First-principles data

- GaCoZr (Imma): r2SCAN meta-GGA bulk modulus 134 GPa
- SrCs₄H₆ (R3̄c): HSE06 hybrid DFT formation energy -0.3 eV/atom
- In5As3Se3 (Cm): HSE06 hybrid DFT calculated least direct gap 1.01 eV, calculated band gap with spin-orbit coupling 0.89 eV, density 5.28 g/cm³, energy above competing phases 15 meV/atom
- TaTiC₂ (R3̄m), O at infinite dilution: r2SCAN meta-GGA heat of solution of O on C's site -4.02 eV, heat of solution of O on C's site at saturation 0.47 eV, change of volume by one atom of O on C's site 0.4 Å³
- CoMn₃Nb₂ (P6₃/mmc): r2SCAN meta-GGA bulk modulus 147 GPa
- SnBaS₃ (Pnma), (110) face: r2SCAN meta-GGA surface energy 0.4 J/m2
- BeCu₄Er (R3m), (112̄3) face: r2SCAN meta-GGA surface energy 1.7 J/m2
- cupric arsenate (Cu₃(AsO₄)₂) (P1̄): r2SCAN meta-GGA net magnetic moment 0.0 μB/atom
- W₄Gd₂O₁₅ (P2₁/c): BEEF-vdW volume 17 Å³/atom
- Ga₇BN₈ (Cm): TASK calculated band gap 3.1 eV
- Y₄AuO₁₆P₃ (P1): HSE06 hybrid DFT calculated least direct gap 2.28 eV
- TlHg₆ (P4/mmm): r2SCAN+rVV10 net magnetic moment 0.0 μB/atom
- Fe5Ni2 (C2/m): r2SCAN meta-GGA formation energy 0.0 eV/atom
- GaCuY (Pnma), (010) face, sites: 2: RPA, on RPBE's structures adsorption energy of CO in the RPA -0.96 eV
- VS₃ (P2₁/m), (103̄) face: r2SCAN+D4 surface energy 0.3 J/m2
- Cd2ZnSe2S (Cmc21): DD-r2SCANH with spin-orbit coupling calculated band gap 2.4 eV
- bismuth oxytelluride (Bi₂O₂Te) (I4/mmm): HSE06 hybrid DFT calculated least direct gap 1.71 eV, density 9.56 g/cm³
- Mn6Ga2N (P4/mmm): r2SCAN meta-GGA shear modulus 60 GPa, Young's modulus 146 GPa
- half-Heusler IrZrAs (F4̄3m): r2SCAN meta-GGA calculated band gap 0.7 eV
- Na₆Si₂Se₇ (C2/c): r2SCAN+rVV10 net magnetic moment 0.0 μB/atom
- Ga₃Pd₄Dy₂ (Cmce): r2SCAN meta-GGA bulk modulus 123 GPa
- Bi₃CuTi₅ (P6₃/mcm): r2SCAN+rVV10 density 9.29 g/cm³, energy above competing phases -7 meV/atom, cohesive energy 4.29 eV/atom, states at Fermi level 0.54 per eV per atom
- NaMnCl4 (C2/c): r2SCAN+rVV10 bulk modulus 17 GPa
- Tm₂CaTe₄ (P2/m): HSE06 hybrid DFT (remark: 4f levels left out) calculated least direct gap 1.22 eV, calculated band gap with spin-orbit coupling 0.91 eV
- GaZn (Cmcm), O in an interstitial position (Oᵢ): r2SCAN meta-GGA binding energy of one added O atom 2.14 eV, volume that one added O atom takes up 13.2 Å³, change of the cell's net moment with one O atom added 0.00 μB
- CuNi₂Co₂ (P3̄m1): r2SCAN meta-GGA bulk modulus 207 GPa
- Ru₃LaB₂ (P6/mmm), (303̄1) face: r2SCAN meta-GGA work function 3.3 eV
- Zn2AlPN4 (I-4): HSE06 hybrid DFT calculated least direct gap 5.00 eV, density 4.89 g/cm³, energy above competing phases -31 meV/atom
- Na2Ti3O7-type lithium trititanate: r2SCAN meta-GGA shear modulus 58 GPa, Young's modulus 147 GPa
- InMg₂CuS₄ (I4̄2m): HSE06 hybrid DFT volume 22 Å³/atom
- LaAg2Al2 (P4/nmm), (100) surface: r2SCAN meta-GGA work function 3.8 eV
- Nb₃₆SnSr₅O₉₆ (Pm): HSE06 hybrid DFT calculated band gap 3.1 eV